{"formula": "HfZrTiN3", "sg": "C2/m, no. 12", "case": "+1% biaxial strain in the (001) plane, other dimensions held", "xc": "r2SCAN meta-GGA", "computed band gap [eV]": 0.0}
{"formula": "face-centered cubic elemental tantalum", "xc": "DFT (PBEsol)", "density of states within about 0.2 eV of the Fermi level [states/eV per atom]": 1.199, "mean Fermi velocity [10⁵ m/s]": 5.731, "energy relative to the P42/mnm structure [meV/atom]": 253.2}
{"formula": "NaMgCoF6", "sg": "C2, no. 5", "xc": "PBE+U", "volume [Å³/atom]": 12}
{"formula": "Pb3Si3N8", "sg": "C2, no. 5", "xc": "DFT (PBEsol)", "remark": "doubtful", "density of states within about 0.4 eV of the Fermi level [states/eV per atom]": 0.047}